Calculated properties

compound & space group & functional & remark & highest zone-center phonon frequency [cm⁻¹] \\
\hline
Y3Ir2AgIn3 & P-62m & PET-OMat-S (machine-learned potential) & without LO-TO splitting & 174 \\
hexagonal MgZr$_{6}$Bi$_{2}$ & P-62m, hexagonal & PBEsol & without LO-TO splitting & 391 \\
hexagonal CaPtP & P6$_{3}$/mmc, hexagonal & PBEsol & without LO-TO splitting & 346 \\
tetragonal GaAl$_{2}$BN$_{4}$ & I-4, tetragonal & PET-MAD-S 1.6+D3(BJ) (machine-learned potential) & without LO-TO splitting & 810 \\
trigonal Sr$_{2}$NiCu$_{3}$Si$_{2}$ & P3m1, trigonal & PBEsol & without LO-TO splitting & 347 \\
TiVMo2N4 & P-6m2 & PBEsol & without LO-TO splitting & 659 \\
monoclinic Zn$_{2}$Ga$_{2}$Al$_{3}$ & C2/m, monoclinic & MACE-MPA-0 (machine-learned potential) & without LO-TO splitting & 226 \\
trigonal PbSn$_{2}$Se$_{2}$Te & P3m1, trigonal & PET-OMat-S (machine-learned potential) & without LO-TO splitting & 143 \\
trigonal MgLaCuP$_{2}$ & P3m1, trigonal & MACE-MPA-0 (machine-learned potential) & without LO-TO splitting & 327 \\
orthorhombic Bi$_{3}$InSe$_{6}$ & Cmc2$_{1}$, orthorhombic & PBEsol & without LO-TO splitting & 221 \\
orthorhombic HfTi$_{2}$N$_{2}$ & Immm, orthorhombic & PBEsol & without LO-TO splitting & 623 \\
orthorhombic Sc$_{5}$Si$_{2}$Te$_{2}$ & Cmce, orthorhombic & PET-OMat-S (machine-learned potential) & without LO-TO splitting & 307 \\
orthorhombic ZrSbSe & Immm, orthorhombic & r²SCAN & without LO-TO splitting & 243 \\
tetragonal Mg$_{2}$LaInSi & I4mm, tetragonal & PBEsol & without LO-TO splitting & 308 \\
trigonal HgB$_{2}$C$_{8}$N$_{8}$ & P-3m1, trigonal & MACE-MPA-0+D3(BJ) (machine-learned potential) & without LO-TO splitting & 2304 \\
TiRh5Zn2 & I4/mmm & MACE-MPA-0 (machine-learned potential) & without LO-TO splitting & 213 \\
Mn2Co3Ge & P-3m1 & PBEsol & without LO-TO splitting & 283 \\
orthorhombic AgPbI$_{3}$ & Cmc2$_{1}$, orthorhombic & PET-OMAD-S+D3(BJ) (machine-learned potential) & without LO-TO splitting & 132 \\
W2RuSe4 & P-1 & PET-OMAD-S (machine-learned potential) & without LO-TO splitting & 289 \\
cubic RbBaHgBi & F-43m, cubic & PBEsol & without LO-TO splitting & 89 \\
trigonal TaMoFe$_{4}$ & P-3m1, trigonal & EAM (force field) & without LO-TO splitting & 427 \\
Na3CrO4 & I-42m & PBEsol & without LO-TO splitting & 809 \\
tetragonal NbRuRhAl & P4mm, tetragonal & PET-OMat-S (machine-learned potential) & without LO-TO splitting & 341 \\
Ta2VO6 & C2/m & PBEsol & without LO-TO splitting & 791 \\